Computed values

Formula  Space group  Case  Functional  Remark  top zone-centre optical mode [cm^-1]
CdZn3O4  P-4m2  +1% uniaxial strain along [001]  HSE06 hybrid DFT  without LO-TO splitting  551
Ge₇Si₉  No. 160  -  GGA-PBEsol  without LO-TO splitting  487
Cu₂Ag  No. 129  -  HSE06 hybrid DFT  without LO-TO splitting  215
CaMg₂P₂O₈  No. 148  -  SevenNet-0 (machine-learned potential)  without LO-TO splitting  1135